Calculated properties

Q: What does rev-vdW-DF2 give for the reaction IrCl3* → IrCl2* + Cl* on Si-terminated IrSi(011) (axes b < a < c) precovered with 19.1 Ir per nm² (1.57 nm² cell) (remark: this method missed its lab check on clean surfaces' barriers; the surface itself rearranges; an adsorbed state may be short-lived; it may split as it lands)?
A: The forward activation barrier from the adsorbed reactant is 0.05 eV.

Q: What does r2SCAN+rVV10//rev-vdW-DF2 give for the reaction Ru(CH3)Cp(CO)2* → Ru(CH3)(CO)2* + (Cp)* on Ru(0001) precovered with 7.5 CO per nm² (slab cell with a surface area of 1.59 nm²) (remark: the same calculation in rev-vdW-DF2 missed its lab check on clean surfaces' barriers; the barrier may be too high, as the path starts above the reactants' lowest state; the path may rise further; only an estimate, as no saddle converged)?
A: The forward activation barrier from the adsorbed reactant is 1.24 eV and the ETS relative to the gas-phase reactant is -1.73 eV.

Q: What does rev-vdW-DF2 give for the reaction Al(C2H5)2(EtCp)* → Al(C2H5)2* + (EtCp)* on Al-terminated Ni2Al3(10-11) (remark: this method missed its lab check; an adsorbate's ring lies on the surface, and has nearly left its metal)?
A: The forward activation barrier from the adsorbed reactant is 0.00 eV.

Q: What does RPBE//rev-vdW-DF2 give for the reaction SiH2I2* → SiH2I* + I* on Si-terminated PtSi(011) (axes b < a < c) precovered with 5.1 F per nm² (1.58 nm² cell) (remark: it may split as it lands; the barrier may be too high, as the path starts above the reactants' lowest state; the surface itself rearranges; the layer rearranges into a higher form than its reference, and a lower one may exist; the reactant is unbound in this method, so this means little)?
A: The forward activation barrier from the adsorbed reactant is 1.33 eV.

Task: estimate the RPBE//rev-vdW-DF2 result for the loss of one Cl atom from adsorbed RhCl3 to the Rh(111) surface, leaving RhCl2* and Cl*, at an oxygen precoverage of 9.9 atoms per nm² (surface cell area 1.01 nm²) (remark: the layer rearranges into a higher form than its reference, and a lower one may exist; the search may have missed a lower arrangement of the layer).
Answer: forward activation barrier from the adsorbed reactant 0.65 eV, activation energy of the reverse reaction from the separately adsorbed products 0.13 eV and ETS relative to the gas-phase reactant 0.11 eV

Q: What does r2SCAN+rVV10//rev-vdW-DF2 give for CH3CH* → CH3* + CH* on the Sc/Si-terminated ScSi(010) surface (lattice parameters c < a < b) (remark: the same calculation in rev-vdW-DF2 missed its lab check)?
A: The forward activation barrier from the adsorbed reactant is 0.96 eV.

Task: estimate the r2SCAN+rVV10//rev-vdW-DF2 result for SiI2CH3(a) → SiICH3(a) + I(a) on the Si-terminated (110) face of Mo5Si3 (remark: the same calculation in rev-vdW-DF2 missed its lab check).
Answer: forward activation barrier from the adsorbed reactant 0.18 eV

Task: estimate the rev-vdW-DF2 result for the reaction Ir(EtCp)(chd)* → Ir(cyclo[C(CHCH3)CHCHCHCH])(chd)* + H* on Ir(211) precovered with 1.6 (EtCp) per nm² (1.82 nm² cell, chd: 1,3-cyclohexadiene) (remark: this method missed its lab check on clean surfaces' barriers; an adsorbate's ring lies on the surface, and has nearly left its metal).
Answer: forward activation barrier from the adsorbed reactant 0.86 eV

Task: estimate the optB88-vdW//rev-vdW-DF2 result for the reaction Al(CH3CH(CH2)CH3)3* → Al(CH3CH(CH2)CH3)2* + CH3CH(CH2)CH3* on Al/Ni-terminated NiAl(110) precovered with 1.8 CH3CH(CH2)CH3 per nm² (1.64 nm² cell) (remark: the same calculation in rev-vdW-DF2 missed its lab check on clean surfaces' barriers; an adsorbed state may be short-lived).
Answer: forward activation barrier from the adsorbed reactant 0.27 eV

Task: estimate the RPBE//rev-vdW-DF2 result for Si3H8* dissociation into SiH3SiHSiH3* and H* on Si-terminated TaSi2(10-12) with 15.7 preadsorbed F atoms per nm² (slab cell with a surface area of 1.53 nm²) (remark: the surface itself rearranges; the layer rearranges into a lower form than its reference; an adsorbed state may be short-lived; it may split as it lands; the layer has a lower arrangement that the search missed; counts from the reactant's rearranged layer; the top may be too high, as its layer is in a higher form than the reactant's; the search may have missed a lower arrangement of the layer; may include a further rebuilding of the surface; the reactant is unbound in this method, so this means little).
Answer: forward activation barrier from the adsorbed reactant 2.19 eV

Task: estimate the rev-vdW-DF2 result for the reaction Hf(cyclo[CCHCHCHCH])(NH)Cl* → Hf(NH)Cl* + cyclo[CCHCHCHCH]* on Hf/N-terminated HfN(100) (remark: this method missed its lab check; the saddle has no imaginary mode on a rigid slab; a much lower path may exist; DFT didn't follow the whole path).
Answer: forward activation barrier from the adsorbed reactant 2.44 eV

Q: What does RPBE//rev-vdW-DF2 give for the reaction Ni(tmeda)* → Ni* + tmeda* on Si-terminated NiSi2(111) precovered with 15.6 Ni per nm² (1.15 nm² cell, tmeda: tetramethylethylenediamine) (remark: the barrier may be too high, as the path starts above the reactants' lowest state; the saddle has no imaginary mode on a rigid slab; the program warned about an electronic state)?
A: The forward activation barrier from the adsorbed reactant is 0.95 eV, the activation energy of the reverse reaction from the separately adsorbed products is 0.85 eV and the change in apparent activation energy relative to the clean surface, both measured from the gas phase is 1.13 eV.

Task: estimate the r2SCAN+rVV10//rev-vdW-DF2 result for the reaction Zr(CH3O)(MeCp)2(CH3)* → Zr(CH3O)(MeCp)2* + CH3* on Si-terminated ZrSi2(021) (axes c < a < b) (remark: the same calculation in rev-vdW-DF2 missed its lab check; only an estimate, as no saddle converged).
Answer: forward activation barrier from the adsorbed reactant 0.37 eV and ETS relative to the gas-phase reactant -1.25 eV

Task: estimate the r2SCAN+rVV10//rev-vdW-DF2 result for the reaction Cu(hfac)(cod)* → Cu(hfac)* + cod* on Al-terminated θ-CuAl2(001) precovered with 1.6 hfac per nm² (1.83 nm² cell, cod: 1,5-cyclooctadiene, hfac: hexafluoroacetylacetonate) (remark: the same calculation in rev-vdW-DF2 missed its lab check on clean surfaces' barriers; the surface itself rearranges; the layer rearranges into a higher form than its reference, and a lower one may exist; an adsorbed state may be short-lived; it may split as it lands; the barrier may be far too high, as the path may not begin at the reactant's lowest pose; further bonds break past the saddle).
Answer: forward activation barrier from the adsorbed reactant 1.72 eV

Q: What does RPBE//rev-vdW-DF2 give for the reaction cyclo[C(CH2O)CHCHCHCH]* → cyclo[C(CH2)CHCHCHCH]* + O* on Pt(111)?
A: The forward activation barrier from the adsorbed reactant is 0.96 eV.

Task: estimate the rev-vdW-DF2 result for the surface reaction HCHO_ads → HCO_ads + H_ads on Mo(110) with 6.2 × 10¹⁴ cm⁻² of preadsorbed Br (slab cell with a surface area of 1.12 nm²) (remark: this method missed its lab check on clean surfaces' barriers).
Answer: forward activation barrier from the adsorbed reactant 0.33 eV, activation energy of the reverse reaction from the separately adsorbed products 0.99 eV and change in apparent activation energy relative to the clean surface, both measured from the gas phase 0.56 eV